Simulation summary

Task: estimate the DFT-r2SCAN result for AuIr4La2Ge3 (space group P-4m2).
Answer: nearest neighbours (Ir–Ge) 2.43 Å, nearest neighbours (Ir–Au) 2.64 Å and nearest neighbours (La–Ir) 3.19 Å

Task: estimate the r2SCAN+rVV10 shifted to the HSE06 gap result for ordered Cs0.5Rb0.5Br (space group P4/mmm).
Answer: onset of direct absorption at 1 per μm 5.68 eV, theoretical onset above band gap 0.09 eV, onset of direct absorption at 10 per μm 6.18 eV, direct absorption at 589 nm 0.00 per μm and efficiency of an ideal solar cell 0.5 μm thick by direct absorption 0.0 %